DFT results

TiAl (P-3m1); GGA-PBEsol; resistivity times mean free path, ρλ (in the basal plane) 8.377 10⁻¹⁶ Ω m²; resistivity times mean free path, ρλ (along c) 29.81 10⁻¹⁶ Ω m²
trigonal WMo2 (P-3m1, trigonal); GGA-PBEsol; resistivity times mean free path, ρλ (in the basal plane) 6.902 10⁻¹⁶ Ω m²; resistivity times mean free path, ρλ (along c) 6.504 10⁻¹⁶ Ω m²
cubic niobium carbide, (111) biaxial strain, ε_∥ = +1.6%, ε_⊥ = 0; r²SCAN; resistivity times mean free path, ρλ (in the basal plane) 7.388 10⁻¹⁶ Ω m²; resistivity times mean free path, ρλ (along c) 7.159 10⁻¹⁶ Ω m²; energy relative to the unstrained cell 12.84 meV/atom; mean in-plane stress, positive in tension 11.03 GPa
hexagonal WTiC2 (P-6m2, hexagonal); GGA-PBEsol; resistivity times mean free path, ρλ (in the basal plane) 10.16 10⁻¹⁶ Ω m²; resistivity times mean free path, ρλ (along c) 11.87 10⁻¹⁶ Ω m²
fluorite-type niobium dihydride, uniaxial strain ∥ [001]: +2.4%, transverse dimensions constant; RPBE; resistivity times mean free path, ρλ (in the basal plane) 8.550 10⁻¹⁶ Ω m²; resistivity times mean free path, ρλ (along c) 7.535 10⁻¹⁶ Ω m²
D022-TiGa3 (I4/mmm, tetragonal); r²SCAN; resistivity times mean free path, ρλ (in the basal plane) 13.97 10⁻¹⁶ Ω m²; resistivity times mean free path, ρλ (along c) 15.17 10⁻¹⁶ Ω m²
fcc copper, (001) biaxial strain, ε_∥ = -2.25%, ε_⊥ = 0; r²SCAN; resistivity times mean free path, ρλ (in the basal plane) 6.376 10⁻¹⁶ Ω m²; resistivity times mean free path, ρλ (along c) 6.313 10⁻¹⁶ Ω m²; energy relative to the unstrained cell 13.51 meV/atom; mean in-plane stress, positive in tension -8.960 GPa
D022 titanium trialuminide, uniaxial strain ∥ [001]: +1.6%, transverse dimensions constant; r²SCAN; resistivity times mean free path, ρλ (in the basal plane) 13.98 10⁻¹⁶ Ω m²; resistivity times mean free path, ρλ (along c) 15.71 10⁻¹⁶ Ω m²; energy relative to the unstrained cell 2.973 meV/atom; uniaxial stress, positive in tension 3.696 GPa
bcc lithium, -0.75% (111) biaxial strain; GGA-PBE; resistivity times mean free path, ρλ (in the basal plane) 9.335 10⁻¹⁶ Ω m²; resistivity times mean free path, ρλ (along c) 9.393 10⁻¹⁶ Ω m²
CdSi2 (P-3m1); r²SCAN; resistivity times mean free path, ρλ (in the basal plane) 15.90 10⁻¹⁶ Ω m²; resistivity times mean free path, ρλ (along c) 14.05 10⁻¹⁶ Ω m²
3C-silver, -0.75% (001) biaxial strain; GGA-PBE; resistivity times mean free path, ρλ (in the basal plane) 8.648 10⁻¹⁶ Ω m²; resistivity times mean free path, ρλ (along c) 8.579 10⁻¹⁶ Ω m²; energy relative to the unstrained cell 0.376 meV/atom; mean in-plane stress, positive in tension -0.523 GPa
white tin (tin), pressurized to 1 GPa; GGA-PBEsol; resistivity times mean free path, ρλ (in the basal plane) 7.740 10⁻¹⁶ Ω m²; resistivity times mean free path, ρλ (along c) 9.107 10⁻¹⁶ Ω m²
hcp magnesium (P6_3/mmc, hexagonal), pressurized to 4 GPa; RPBE; resistivity times mean free path, ρλ (in the basal plane) 10.46 10⁻¹⁶ Ω m²; resistivity times mean free path, ρλ (along c) 9.223 10⁻¹⁶ Ω m²
trigonal NbVB (P3m1, trigonal); r²SCAN; resistivity times mean free path, ρλ (in the basal plane) 8.114 10⁻¹⁶ Ω m²; resistivity times mean free path, ρλ (along c) 14.78 10⁻¹⁶ Ω m²
tetragonal Ti2In (I4/mmm, tetragonal), cell parameters taken from Ti2Cd; r²SCAN; resistivity times mean free path, ρλ (in the basal plane) 7.540 10⁻¹⁶ Ω m²; resistivity times mean free path, ρλ (along c) 15.67 10⁻¹⁶ Ω m²
trigonal TaTiSi (P3m1, trigonal); GGA-PBEsol; resistivity times mean free path, ρλ (in the basal plane) 8.047 10⁻¹⁶ Ω m²; resistivity times mean free path, ρλ (along c) 39.96 10⁻¹⁶ Ω m²
hexagonal PtCu3 (P-6m2, hexagonal); r²SCAN; resistivity times mean free path, ρλ (in the basal plane) 6.845 10⁻¹⁶ Ω m²; resistivity times mean free path, ρλ (along c) 11.69 10⁻¹⁶ Ω m²
B2 cobalt aluminide, +1.6% (001) biaxial strain; r²SCAN; resistivity times mean free path, ρλ (in the basal plane) 17.89 10⁻¹⁶ Ω m²; resistivity times mean free path, ρλ (along c) 22.07 10⁻¹⁶ Ω m²; energy relative to the unstrained cell 6.882 meV/atom; mean in-plane stress, positive in tension 5.890 GPa
Ta (Im-3m), +0.75% biaxial strain in the (001) plane; r²SCAN; resistivity times mean free path, ρλ (in the basal plane) 4.433 10⁻¹⁶ Ω m²; resistivity times mean free path, ρλ (along c) 4.226 10⁻¹⁶ Ω m²; energy relative to the unstrained cell 1.370 meV/atom; mean in-plane stress, positive in tension 1.669 GPa
B2 ScRu (Pm-3m), +1% biaxial strain in the (001) plane; r²SCAN; resistivity times mean free path, ρλ (in the basal plane) 6.606 10⁻¹⁶ Ω m²; resistivity times mean free path, ρλ (along c) 6.469 10⁻¹⁶ Ω m²; energy relative to the unstrained cell 2.630 meV/atom; mean in-plane stress, positive in tension 2.678 GPa
hcp hafnium; r²SCAN; resistivity times mean free path, ρλ (in the basal plane) 15.17 10⁻¹⁶ Ω m²; resistivity times mean free path, ρλ (along c) 12.23 10⁻¹⁶ Ω m²
V (Im-3m), +0.5% biaxial strain in the (001) plane; GGA-PBEsol; resistivity times mean free path, ρλ (in the basal plane) 3.406 10⁻¹⁶ Ω m²; resistivity times mean free path, ρλ (along c) 3.351 10⁻¹⁶ Ω m²; energy relative to the unstrained cell 0.457 meV/atom; mean in-plane stress, positive in tension 1.221 GPa
nickeline (nickel arsenide) (P6_3/mmc, hexagonal), +2% (0001) biaxial strain; GGA-PBEsol; resistivity times mean free path, ρλ (in the basal plane) 7.660 10⁻¹⁶ Ω m²; resistivity times mean free path, ρλ (along c) 8.329 10⁻¹⁶ Ω m²; energy relative to the unstrained cell 8.059 meV/atom; mean in-plane stress, positive in tension 4.534 GPa
WC-type molybdenum monocarbide; GGA-PBEsol; resistivity times mean free path, ρλ (in the basal plane) 15.16 10⁻¹⁶ Ω m²; resistivity times mean free path, ρλ (along c) 18.39 10⁻¹⁶ Ω m²
NiAs-type scandium monotelluride (P6_3/mmc, hexagonal), [0001] axis strained uniaxially by +2.4%; GGA-PBEsol; resistivity times mean free path, ρλ (in the basal plane) 19.43 10⁻¹⁶ Ω m²; resistivity times mean free path, ρλ (along c) 12.38 10⁻¹⁶ Ω m²; energy relative to the unstrained cell 2.582 meV/atom; uniaxial stress, positive in tension 1.323 GPa
L10 AuCu, +1% (001) biaxial strain; GGA-PBEsol; resistivity times mean free path, ρλ (in the basal plane) 7.466 10⁻¹⁶ Ω m²; resistivity times mean free path, ρλ (along c) 8.672 10⁻¹⁶ Ω m²; energy relative to the unstrained cell 1.025 meV/atom; mean in-plane stress, positive in tension 1.048 GPa
face-centered tetragonal indium; PW91; resistivity times mean free path, ρλ (in the basal plane) 7.395 10⁻¹⁶ Ω m²; resistivity times mean free path, ρλ (along c) 7.881 10⁻¹⁶ Ω m²
L12 scandium trialuminide, (111) biaxial strain, ε_∥ = +2.4%, ε_⊥ = 0; GGA-PBEsol; resistivity times mean free path, ρλ (in the basal plane) 12.96 10⁻¹⁶ Ω m²; resistivity times mean free path, ρλ (along c) 13.25 10⁻¹⁶ Ω m²; energy relative to the unstrained cell 12.92 meV/atom; mean in-plane stress, positive in tension 4.807 GPa
Os (P63/mmc), at 6 GPa; r²SCAN; resistivity times mean free path, ρλ (in the basal plane) 6.438 10⁻¹⁶ Ω m²; resistivity times mean free path, ρλ (along c) 4.303 10⁻¹⁶ Ω m²
rocksalt lanthanum monosulfide, (001) biaxial strain, ε_∥ = -2.4%, ε_⊥ = 0; GGA-PBEsol; resistivity times mean free path, ρλ (in the basal plane) 10.48 10⁻¹⁶ Ω m²; resistivity times mean free path, ρλ (along c) 11.34 10⁻¹⁶ Ω m²; energy relative to the unstrained cell 23.75 meV/atom; mean in-plane stress, positive in tension -6.952 GPa
hexagonal tantalum diboride; GGA-PBEsol; resistivity times mean free path, ρλ (in the basal plane) 5.795 10⁻¹⁶ Ω m²; resistivity times mean free path, ρλ (along c) 5.609 10⁻¹⁶ Ω m²
tetragonal Zr2HfCN2 (I4/mmm, tetragonal); r²SCAN; resistivity times mean free path, ρλ (in the basal plane) 9.034 10⁻¹⁶ Ω m²; resistivity times mean free path, ρλ (along c) 13.72 10⁻¹⁶ Ω m²; Poisson's ratio (Hill average) 0.212; longitudinal speed of sound in a polycrystal 7.434 km/s; transverse speed of sound in a polycrystal 4.492 km/s; elastic Debye temperature 641.9 K